* As5Ca8I [I-4, tetragonal]: r2SCAN+rVV10 n(As 4s) per atom summed over filled states 1.8, occupied As 4s band center relative to the valence band maximum -9.51 eV, n(As 4p) per atom summed over filled states 5.0, occupied As 4p band center relative to the valence band maximum -1.40 eV, n(I 5p) per atom summed over filled states 5.6, occupied I 5p band center relative to the valence band maximum -4.94 eV
* CaCuPuSe3 [Cmcm, orthorhombic]: DFT-r2SCAN n(Cu 3d) per atom summed over filled states 9.7, occupied Cu 3d band center relative to the valence band maximum -2.56 eV, n(Pu 6d) per atom summed over filled states 2.2, n(Pu 5f) per atom summed over filled states 5.4, occupied Pu 5f band center relative to the valence band maximum -0.96 eV, n(Se 4p) per atom summed over filled states 4.8
* Cu2PdSc2 [P4/mbm, tetragonal]: DFT-r2SCAN n(Sc 3d) per atom summed over filled states 1.8, centre of gravity of the occupied Sc 3d states with respect to the Fermi energy -2.13 eV, n(Pd 4d) per atom summed over filled states 9.4, centre of gravity of the occupied Pd 4d states with respect to the Fermi energy -2.98 eV, n(Cu 3d) per atom summed over filled states 9.7, centre of gravity of the occupied Cu 3d states with respect to the Fermi energy -3.62 eV
* H2O8Se2Zn [P21/c, monoclinic]: DFT-r2SCAN n(Zn 3d) per atom summed over filled states 9.9, occupied Zn 3d band center relative to the valence band maximum -3.50 eV, n(H 1s) per atom summed over filled states 0.3, occupied H 1s band center relative to the valence band maximum -7.18 eV, n(Se 4p) per atom summed over filled states 1.4, occupied Se 4p band center relative to the valence band maximum -5.55 eV
* AgF6Ra2 [Cmce, orthorhombic]: DFT-r2SCAN n(Ag 4d) per atom summed over filled states 9.3, occupied Ag 4d band center relative to the valence band maximum -2.73 eV, n(F 2p) per atom summed over filled states 5.8, occupied F 2p band center relative to the valence band maximum -2.86 eV
* Ac2O7Pu2 [Fd-3m, cubic]: r2SCAN+U n(Pu 5f) per atom summed over filled states 4.8, occupied Pu 5f band center relative to the valence band maximum -1.36 eV, n(O 2p) per atom summed over filled states 4.7, occupied O 2p band center relative to the valence band maximum -2.84 eV
* C14H26MnO20S2 [P-1, triclinic]: r2SCAN+U+rVV10 n(O 2p) per atom summed over filled states 4.8, occupied O 2p band center relative to the valence band maximum -4.65 eV, n(S 3p) per atom summed over filled states 1.5, occupied S 3p band center relative to the valence band maximum -7.60 eV
* Sr2RhPt3Bi4 [P-4m2]: r2SCAN+rVV10 n(Rh 4d) per atom summed over filled states 8.6, centre of gravity of the occupied Rh 4d states with respect to the Fermi energy -1.93 eV, n(Pt 5d) per atom summed over filled states 9.2, centre of gravity of the occupied Pt 5d states with respect to the Fermi energy -3.31 eV, n(Bi 6s) per atom summed over filled states 1.8, centre of gravity of the occupied Bi 6s states with respect to the Fermi energy -11.45 eV